{"formula": "amorphous mixed oxide of indium, gallium and zinc in the atomic proportions 1:1:2", "case": "In atom (neighbours O at 2.15, 2.16, 2.19, 2.20, 2.33 and 2.60 Å; nearest metal Zn at 3.16 Å; 3.96 Å from the defect) at an O vacancy holding one H (charge 0; as H on metal; the missing O was bonded to 1 In, 1 Ga and 1 Zn; nearest metals In at 2.0 Å, Zn at 2.2 Å, Ga at 2.4 Å, Zn at 3.1 Å and Zn at 3.2 Å)", "xc": "LAK on r2SCAN geometries", "remark": "a learned potential made the glass; it may ionize in a larger cell; this form is never the stable one in HSE06", "s-channel spin population in the atom's projector augmented-wave sphere [electrons]": 0.005, "p spin population ρ_p inside the atom's PAW sphere [electrons]": 0.002, "d contribution to the atomic spin moment inside the PAW sphere [electrons]": 0.000}
{"formula": "amorphous mixed oxide of indium, gallium and zinc in the atomic proportions 2:3:1", "case": "H atom (neighbours Zn at 1.69 Å (which has 3 O), Ga at 1.76 Å (4 O); nearest O at 2.56 and 2.65 Å) at an O vacancy holding one H (charge 0; as H on metal; the missing O was bonded to 1 In, 1 Ga and 1 Zn; nearest metals Ga at 1.9 Å, Zn at 2.0 Å, In at 2.1 Å, In at 3.2 Å and In at 3.2 Å)", "xc": "r²SCAN", "remark": "a learned potential made the glass; it may ionize in a larger cell; this form is never the stable one in HSE06", "s-channel spin population in the atom's projector augmented-wave sphere [electrons]": 0.016}
{"formula": "amorphous Ga2O3", "case": "O atom (neighbours Ga at 1.85 Å (which has 2 O), Ga at 1.90 Å (5 O), Ga at 1.95 Å (6 O); 2.85 Å from the defect) at an O vacancy holding one H (charge 0; as H on metal; the missing O was bonded to 3 Ga; nearest metals Ga at 1.9 Å, Ga at 2.2 Å, Ga at 2.3 Å, Ga at 3.0 Å and Ga at 3.5 Å)", "xc": "HSE06 on r2SCAN geometries", "remark": "a learned potential made the glass; this form is never the stable one in HSE06", "s-channel spin population in the atom's projector augmented-wave sphere [electrons]": 0.011, "p spin population ρ_p inside the atom's PAW sphere [electrons]": 0.066}
{"formula": "amorphous mixed oxide of indium, gallium and zinc in the atomic proportions 5:1:6", "case": "O atom (neighbours Zn at 1.88 Å (which has 3 O), In at 2.04 Å (3 O), In at 2.15 Å (6 O); 2.84 Å from the defect) at an O vacancy holding one H (charge 0; as H on metal; the missing O was bonded to 1 In, 1 Ga and 1 Zn; nearest metals Ga at 2.0 Å, In at 2.1 Å, Zn at 2.5 Å, Zn at 3.3 Å and Zn at 3.7 Å)", "xc": "LAK on r2SCAN geometries", "remark": "a learned potential made the glass; it may ionize in a larger cell; this form is never the stable one in HSE06", "s-channel spin population in the atom's projector augmented-wave sphere [electrons]": 0.003, "p spin population ρ_p inside the atom's PAW sphere [electrons]": 0.055}
{"formula": "amorphous In-Zn-O with In:Zn = 1:5", "case": "O atom (neighbours Zn at 1.98 Å (which has 2 O), Zn at 2.04 Å (4 O), Zn at 2.16 Å (4 O), In at 2.22 Å (5 O), Zn at 2.28 Å (4 O); 3.1 Å from the defect) at an O vacancy holding one H (charge 0; as H on metal; the missing O was bonded to 1 In and 3 Zn; nearest metals Zn at 1.7 Å, Zn at 2.0 Å, Zn at 2.2 Å, In at 2.7 Å and Zn at 3.2 Å)", "xc": "r²SCAN", "remark": "a learned potential made the glass", "s-channel spin population in the atom's projector augmented-wave sphere [electrons]": 0.006, "p spin population ρ_p inside the atom's PAW sphere [electrons]": 0.056}
{"formula": "amorphous phase of InGaZnO4 (3 K/ps quench)", "case": "In atom (neighbours O at 2.07, 2.15, 2.18, 2.19, 2.22 and 2.24 Å; nearest metal Zn at 3.02 Å; 3.31 Å from the defect) at an O vacancy with one H 4.1 Å away (charge 0; as H on metal; the missing O was bonded to 1 In, 1 Ga and 1 Zn; the metals nearest to the vacant site are In at 2.2 Å, Zn at 2.3 Å, In at 2.5 Å, Zn at 2.5 Å and Zn at 3.2 Å)", "xc": "LAK on r2SCAN geometries", "remark": "a learned potential made the glass; the structure isn't a minimum in HSE06; it may ionize in a larger cell; this form is never the stable one in HSE06", "s-channel spin population in the atom's projector augmented-wave sphere [electrons]": 0.005, "p spin population ρ_p inside the atom's PAW sphere [electrons]": 0.002, "d contribution to the atomic spin moment inside the PAW sphere [electrons]": 0.000}
{"formula": "amorphous mixed oxide of indium, gallium and zinc in the atomic proportions 3:1:1", "case": "In atom (neighbours O at 2.13, 2.16, 2.19, 2.20, 2.22 and 2.53 Å; nearest metal Zn at 3.24 Å; 5.16 Å from the defect) at an O vacancy holding one H (charge 0; as H on metal; the missing O was bonded to 2 In and 1 Zn; nearest metals In at 1.9 Å, Zn at 2.0 Å, In at 2.5 Å, Ga at 3.3 Å and In at 3.5 Å)", "xc": "r²SCAN", "remark": "a learned potential made the glass; it may ionize in a larger cell; this form is never the stable one in HSE06", "s-channel spin population in the atom's projector augmented-wave sphere [electrons]": 0.005, "p spin population ρ_p inside the atom's PAW sphere [electrons]": 0.002, "d contribution to the atomic spin moment inside the PAW sphere [electrons]": 0.000}
{"formula": "amorphous mixed oxide of indium, gallium and zinc in the atomic proportions 4:2:3", "case": "O atom (neighbours Ga at 1.84 Å (which has 3 O), In at 2.17 Å (6 O), In at 2.19 Å (6 O), Zn at 2.49 Å (5 O); 2.72 Å from the defect) at an O vacancy holding one H (charge 0; as H on metal; the missing O was bonded to 1 In, 1 Ga and 2 Zn; nearest metals Zn at 1.8 Å, Ga at 1.9 Å, Zn at 2.1 Å, In at 2.6 Å and Zn at 3.3 Å)", "xc": "HSE06 on r2SCAN geometries", "remark": "a learned potential made the glass; it may ionize in a larger cell; this form is never the stable one in HSE06", "s-channel spin population in the atom's projector augmented-wave sphere [electrons]": 0.009, "p spin population ρ_p inside the atom's PAW sphere [electrons]": 0.036}
{"formula": "amorphous Ga-Zn oxide (Ga:Zn = 5:1)", "case": "H atom (no metal; nearest O at 2.62 and 2.70 Å; H at 0.746 Å) at an O vacancy with two H 2.3 and 2.4 Å away (charge +1; as H2; the missing O was bonded to 3 Ga; the metals nearest to the vacant site are Ga at 1.7 Å, Ga at 2.6 Å, Ga at 2.8 Å, Ga at 2.9 Å and Ga at 3.4 Å)", "xc": "HSE06 on r2SCAN geometries", "remark": "a learned potential made the glass; this form is never the stable one in HSE06", "s-channel spin population in the atom's projector augmented-wave sphere [electrons]": 0.003}
{"formula": "amorphous mixed oxide of indium, gallium and zinc in the atomic proportions 1:4:1", "case": "In atom (neighbours O at 2.06, 2.12 and 2.28 Å; nearest metal Ga at 2.80 Å; 1.72 Å from the defect) at an O vacancy with one H 3.0 Å away (charge 0; as a hydroxyl; the missing O was bonded to 1 In and 2 Ga; the metals nearest to the vacant site are Ga at 1.4 Å, In at 1.7 Å, Ga at 1.7 Å, Ga at 3.3 Å and Ga at 3.4 Å)", "xc": "LAK on r2SCAN geometries", "remark": "a learned potential made the glass; it may ionize in a larger cell", "s-channel spin population in the atom's projector augmented-wave sphere [electrons]": 0.128, "p spin population ρ_p inside the atom's PAW sphere [electrons]": 0.044, "d contribution to the atomic spin moment inside the PAW sphere [electrons]": -0.005}
{"formula": "amorphous Ga-Zn-O with Ga:Zn = 1:2", "case": "Zn atom (neighbours O at 1.93, 2.00, 2.06 and 2.11 Å; nearest metal Zn at 2.70 Å; 3.72 Å from the defect) at an O vacancy holding one H (charge 0; as H on metal; the missing O was bonded to 1 Ga and 3 Zn; nearest metals Ga at 2.0 Å, Zn at 2.0 Å, Zn at 2.5 Å, Zn at 2.5 Å and Zn at 2.8 Å)", "xc": "r²SCAN", "remark": "a learned potential made the glass; this form is never the stable one in HSE06", "s-channel spin population in the atom's projector augmented-wave sphere [electrons]": 0.003, "p spin population ρ_p inside the atom's PAW sphere [electrons]": 0.003, "d contribution to the atomic spin moment inside the PAW sphere [electrons]": 0.003}
{"formula": "amorphous In-Ga-O with In:Ga = 1:5", "case": "In atom (neighbours O at 2.01, 2.05, 2.12, 2.14 and 2.35 Å; nearest metal Ga at 2.99 Å; 5.05 Å from the defect) at an O vacancy with one H 3.1 Å away (charge 0; as a hydroxyl; the missing O was bonded to 1 In and 2 Ga; the metals nearest to the vacant site are Ga at 1.5 Å, Ga at 1.5 Å, Ga at 3.0 Å, In at 3.0 Å and In at 3.4 Å)", "xc": "HSE06 on r2SCAN geometries", "remark": "a learned potential made the glass; this form is never the stable one in HSE06", "s-channel spin population in the atom's projector augmented-wave sphere [electrons]": 0.008, "p spin population ρ_p inside the atom's PAW sphere [electrons]": 0.000, "d contribution to the atomic spin moment inside the PAW sphere [electrons]": 0.002}
{"formula": "amorphous mixed oxide of indium, gallium and zinc in the atomic proportions 1:1:4", "case": "Zn atom (neighbours O at 1.90, 1.95, 2.02 and 2.41 Å; nearest metal Zn at 2.74 Å; 3.15 Å from the defect) at an O vacancy with one H 2.2 Å away (charge 0; as H on metal; the missing O was bonded to 4 Zn; the metals nearest to the vacant site are Zn at 1.5 Å, Zn at 2.3 Å, Zn at 2.9 Å, Zn at 3.1 Å and Zn at 3.2 Å)", "xc": "LAK on r2SCAN geometries", "remark": "a learned potential made the glass; it may ionize in a larger cell; this form is never the stable one in HSE06", "s-channel spin population in the atom's projector augmented-wave sphere [electrons]": 0.006, "p spin population ρ_p inside the atom's PAW sphere [electrons]": 0.005, "d contribution to the atomic spin moment inside the PAW sphere [electrons]": 0.014}
{"formula": "amorphous In-Ga-O with In:Ga = 3:1", "case": "In atom (neighbours O at 2.12, 2.17, 2.18, 2.21, 2.22 and 2.32 Å; nearest metal In at 3.27 Å; 5.33 Å from the defect) at an O vacancy holding one H (charge 0; as H on metal; the missing O was bonded to 2 In and 1 Ga; nearest metals In at 2.0 Å, Ga at 2.2 Å, Ga at 2.9 Å, In at 3.3 Å and In at 3.6 Å)", "xc": "r²SCAN", "remark": "a learned potential made the glass; it may ionize in a larger cell; this form is never the stable one in HSE06", "s-channel spin population in the atom's projector augmented-wave sphere [electrons]": 0.009, "p spin population ρ_p inside the atom's PAW sphere [electrons]": 0.002, "d contribution to the atomic spin moment inside the PAW sphere [electrons]": 0.001}
{"formula": "amorphous Ga-Zn-O with Ga:Zn = 1:5", "case": "O atom (neighbours Zn at 1.86 Å (which has 2 O), Zn at 1.92 Å (4 O), Zn at 1.92 Å (4 O); 3.04 Å from the defect) at an O vacancy holding one H (charge 0; as H on metal; the missing O was bonded to 1 Ga and 3 Zn; nearest metals Zn at 1.6 Å, Ga at 1.9 Å, Zn at 2.3 Å, Zn at 2.3 Å and Ga at 3.2 Å)", "xc": "LAK on r2SCAN geometries", "remark": "a learned potential made the glass; it may ionize in a larger cell; this form is never the stable one in HSE06", "s-channel spin population in the atom's projector augmented-wave sphere [electrons]": 0.006, "p spin population ρ_p inside the atom's PAW sphere [electrons]": 0.042}
{"formula": "amorphous In-Zn-O with In:Zn = 2:1", "case": "In atom (neighbours O at 2.13, 2.17, 2.17 and 2.18 Å; nearest metal Zn at 3.10 Å; 2.05 Å from the defect) with the most spin in its sphere at an O vacancy holding one H (charge 0; as H on metal; the missing O was bonded to 2 In and 1 Zn; nearest metals In at 2.1 Å, In at 2.2 Å, Zn at 2.8 Å, In at 3.5 Å and Zn at 3.7 Å)", "xc": "r²SCAN", "remark": "a learned potential made the glass; it may ionize in a larger cell; this form is never the stable one in HSE06", "s-channel spin population in the atom's projector augmented-wave sphere [electrons]": 0.154, "p spin population ρ_p inside the atom's PAW sphere [electrons]": 0.088, "d contribution to the atomic spin moment inside the PAW sphere [electrons]": 0.001}
{"formula": "amorphous In-Ga-O with In:Ga = 1:2", "case": "In atom (neighbours O at 2.12, 2.13, 2.15, 2.15, 2.31 and 2.33 Å; nearest metal Ga at 3.11 Å; 4.89 Å from the defect) at an O vacancy (charge +1; the missing O was bonded to 1 In and 2 Ga; nearest metals Ga at 1.6 Å, In at 1.8 Å, Ga at 2.6 Å, Ga at 3.3 Å and In at 3.4 Å)", "xc": "HSE06 on r2SCAN geometries", "remark": "a learned potential made the glass; this form is never the stable one in HSE06", "s-channel spin population in the atom's projector augmented-wave sphere [electrons]": 0.001, "p spin population ρ_p inside the atom's PAW sphere [electrons]": 0.001, "d contribution to the atomic spin moment inside the PAW sphere [electrons]": 0.001}
{"formula": "amorphous Ga-Zn-O with Ga:Zn = 2:1", "case": "Ga atom (neighbours O at 1.85, 1.94, 1.95, 1.96 and 1.98 Å; nearest metal Ga at 3.09 Å; 4.43 Å from the defect) at an O vacancy (charge +1; the missing O was bonded to 2 Ga and 1 Zn; nearest metals Ga at 1.7 Å, Zn at 2.3 Å, Ga at 3.1 Å, Ga at 3.3 Å and Ga at 3.4 Å)", "xc": "r²SCAN", "remark": "a learned potential made the glass; it may ionize in a larger cell; this form is never the stable one in HSE06", "s-channel spin population in the atom's projector augmented-wave sphere [electrons]": 0.003, "p spin population ρ_p inside the atom's PAW sphere [electrons]": 0.000, "d contribution to the atomic spin moment inside the PAW sphere [electrons]": 0.000}
{"formula": "amorphous In-Zn-O with In:Zn = 1:2", "case": "H atom (neighbours Zn at 1.76 Å (which has 4 O), In at 1.86 Å (4 O), In at 2.38 Å (5 O); nearest O at 2.43 and 2.46 Å) at an O vacancy with one H 2.7 Å away (charge 0; as H on metal; the missing O was bonded to 1 In and 3 Zn; the metals nearest to the vacant site are Zn at 1.8 Å, Zn at 1.9 Å, Zn at 1.9 Å, In at 2.6 Å and In at 2.9 Å)", "xc": "LAK on r2SCAN geometries", "remark": "a learned potential made the glass; it may ionize in a larger cell; this form is never the stable one in HSE06", "s-channel spin population in the atom's projector augmented-wave sphere [electrons]": 0.009}
{"formula": "amorphous Ga-Zn oxide (Ga:Zn = 1:1)", "case": "O atom (neighbours Ga at 1.90 Å (which has 3 O), Ga at 1.95 Å (4 O), Zn at 1.99 Å (4 O), Zn at 2.15 Å (4 O); 1.58 Å from the defect) at an O vacancy (charge +1; the missing O was bonded to 2 Ga and 1 Zn; nearest metals Ga at 1.6 Å, Ga at 2.0 Å, Zn at 2.4 Å, Zn at 3.1 Å and Zn at 3.2 Å)", "xc": "HSE06 on r2SCAN geometries", "remark": "a learned potential made the glass; this form is never the stable one in HSE06", "s-channel spin population in the atom's projector augmented-wave sphere [electrons]": 0.006, "p spin population ρ_p inside the atom's PAW sphere [electrons]": 0.048}
{"formula": "amorphous In-Ga-Zn oxide (In:Ga:Zn = 1:2:1)", "case": "In atom (neighbours O at 2.11, 2.19, 2.19, 2.26, 2.29 and 2.35 Å; nearest metal Ga at 3.12 Å; 4.2 Å from the defect) at an O vacancy with one H 3.7 Å away (charge 0; as H on metal; the missing O was bonded to 1 In and 2 Ga; the metals nearest to the vacant site are In at 1.7 Å, Ga at 1.8 Å, In at 2.7 Å, Ga at 2.8 Å and Ga at 3.2 Å)", "xc": "LAK on r2SCAN geometries", "remark": "a learned potential made the glass; it may ionize in a larger cell; this form is never the stable one in HSE06", "s-channel spin population in the atom's projector augmented-wave sphere [electrons]": 0.005, "p spin population ρ_p inside the atom's PAW sphere [electrons]": 0.002, "d contribution to the atomic spin moment inside the PAW sphere [electrons]": 0.000}